rearranged form of bare monoclinic HfO2(001), then modified (added HCl: 5.7 per nm²), recoil ejection of HfCl from the surface, kick along the outward normal to the group HfCl as a whole, which has 5 Hf-O and 1 Hf-Cl bonds to the surface and whose Hf lies 2.21 Å below the highest atom, 1.06 nm² cell at 0 K, one trajectory after a recoil of 15.44 eV, the departing fragment being the kicked atoms with any ligands that hung on them, less any that have broken away
functional: r2SCAN molecular dynamics
remark: may be off, as the trajectory didn't conserve energy well
restoring force on the departing fragment at 162.95 fs: -1.52 eV/Å
restoring force on the departing fragment at 220.01 fs: -1.74 eV/Å
restoring force on the departing fragment at 279.72 fs: -0.32 eV/Å
restoring force on the departing fragment at 339.57 fs: 3.32 eV/Å